| Formula | Symmetry | Case | Theory | Result |
|---|---|---|---|---|
| (110)-oriented NaCl-type CeO surface | - | 12.2 Å thin film | LDA | DOS within ~0.2 eV of E_F 2.713 states/eV per atom |
| Y2Pt6Si | R-3m | - | HSE06 | theoretical band gap 0.00 eV |